When n-type carriers in orthorhombic O$_3$W (#60) is calculated with r2SCAN+SOC, the maximum power factor per unit relaxation time (PF/τ) at 300 K is 12 ×10¹⁰ W/(m K² s), the maximum power factor per unit relaxation time (PF/τ) at 600 K is 27 ×10¹⁰ W/(m K² s) and the maximum power factor per unit relaxation time (PF/τ) at 900 K is 43 ×10¹⁰ W/(m K² s).

We ran r2SCAN+SOC on electrons in SrCuScTe2S (Cmcm) (remark: The undoped crystal's own electrons and holes change the coefficient by 10 μV/K or more up to 10¹⁸ per cm³ at 600 K and up to 10¹⁹ at 900 K, and the second set's often at heavier doping and lower temperature too. Those values hang on the gap, and on giving electrons and holes the same relaxation time. r2SCAN usually makes a gap too narrow. HSE06 gives these bands a gap of 0.90 eV) and found that its maximum power factor per unit relaxation time (PF/τ) at 300 K is 3.3 ×10¹⁰ W/(m K² s), its maximum power factor per unit relaxation time (PF/τ) at 600 K is 10 ×10¹⁰ W/(m K² s) and its maximum power factor per unit relaxation time (PF/τ) at 900 K is 19 ×10¹⁰ W/(m K² s).

We ran r2SCAN+SOC on hole carriers in H$_{12}$K$_2$N$_6$Sn (#148) (remark: The holes are so heavy that they may hop rather than move in bands, which the calculation assumes) and found that its maximum power factor per unit relaxation time (PF/τ) at 300 K is 12 ×10¹⁰ W/(m K² s), its maximum power factor per unit relaxation time (PF/τ) at 600 K is 9.9 ×10¹⁰ W/(m K² s) and its maximum power factor per unit relaxation time (PF/τ) at 900 K is 8.7 ×10¹⁰ W/(m K² s).

When n-type carriers in BeSe (#136) is calculated with HSE06+SOC, the largest ratio of power factor to scattering time at 600 K with a thermopower of at least 100 μV/K in magnitude is 15 ×10¹⁰ W/(m K² s) and the largest ratio of power factor to scattering time at 900 K with a thermopower of at least 100 μV/K in magnitude is 37 ×10¹⁰ W/(m K² s).

We ran HSE06+SOC on electrons in Sb2O2(SO4) (P21212) and found that its maximum power factor per unit relaxation time (PF/τ) at 300 K is 13 ×10¹⁰ W/(m K² s), its maximum power factor per unit relaxation time (PF/τ) at 600 K is 31 ×10¹⁰ W/(m K² s) and its maximum power factor per unit relaxation time (PF/τ) at 900 K is 43 ×10¹⁰ W/(m K² s).

When hole carriers in Bi$_{14}$O$_{36}$Se$_5$ (#5) is calculated with HSE06 (remark: The holes are so heavy that they may hop rather than move in bands, which the calculation assumes), the maximum power factor per unit relaxation time (PF/τ) at 300 K is 4.4 ×10¹⁰ W/(m K² s), the maximum power factor per unit relaxation time (PF/τ) at 600 K is 5.0 ×10¹⁰ W/(m K² s) and the maximum power factor per unit relaxation time (PF/τ) at 900 K is 5.6 ×10¹⁰ W/(m K² s).

When n-type carriers in FInMoO$_4$ (#12) is calculated with HSE06+SOC, the maximum power factor per unit relaxation time (PF/τ) at 300 K is 11 ×10¹⁰ W/(m K² s), the maximum power factor per unit relaxation time (PF/τ) at 600 K is 19 ×10¹⁰ W/(m K² s) and the maximum power factor per unit relaxation time (PF/τ) at 900 K is 22 ×10¹⁰ W/(m K² s).

When electrons in K3HSe2O8 (C2/c) is calculated with HSE06+SOC, the maximum power factor per unit relaxation time (PF/τ) at 300 K is 3.0 ×10¹⁰ W/(m K² s), the maximum power factor per unit relaxation time (PF/τ) at 600 K is 8.5 ×10¹⁰ W/(m K² s) and the maximum power factor per unit relaxation time (PF/τ) at 900 K is 15 ×10¹⁰ W/(m K² s).